Crystal; System; Functional; Remark; Result
amorphous mixed oxide of indium, gallium and zinc in the atomic proportions 5:1:3; O atom (bonded to 3 In and 1 Zn at 2.01 to 2.36 Å), non-defective cell, melt-quench realization 6; HSE06 on r2SCAN geometries; "such values missed their lab check; a learned potential made the glass"; ¹⁷O quadrupole coupling constant (C_Q) -3.00 MHz
amorphous In-Zn oxide (In:Zn = 1:3); "O atom (bonded to 4 Zn; 2.81 Å from the defect) at interstitial H (charge -1; as H on metal; nearest metals Zn at 1.6 Å, Zn at 1.7 Å, Zn at 2.8 Å, Zn at 3.1 Å and Zn at 3.2 Å)"; LAK on r2SCAN geometries; "such values missed their lab check; a learned potential made the glass; usually not the lowest form at this charge; includes a lasting rearrangement of the glass"; ¹⁷O quadrupole coupling constant (C_Q) -1.83 MHz
V_O in a-In-Ga-Sn-O (In:Ga:Sn = 1:1:1); Fermi energy at E_C, chemical potential set by ½O2; HSE06; "a learned potential made the glass; not checked against measurements"; σ(E_f) over sites, q = +2 0.71 eV
cubic O3Y2; (F_O–Zr_Y) defect complex, energetically preferred configuration in each charge state; r2SCAN; "the supercell may bias an open shell's anisotropy; not checked against measurements"; "lowest principal value of the elastic dipole tensor for q = +1, E_F = E_VBM (positive = expansive) -5.0 eV; elastic dipole P_mid (intermediate eigenvalue, positive for outward expansion of the crystal), charge +1, E_F = VBM -1.7 eV; P_max(q = +1, E_F = E_VBM), largest eigenvalue of the elastic dipole tensor (positive = expansion) 0.0 eV"